Calculations on a CoNiGeSi(010) slab in Pmc21 (17.5 Å film) with PBEsol yield a surface energy of 2.22 J/m2.
With revPBE, we obtain for the (111) surface of L12 MnPt3 in Pm-3m (11.2 Å film) a spin polarisation in the vicinity of the Fermi level of 7.61 % and a max. atomic spin moment m_s of 3.975 μ_B.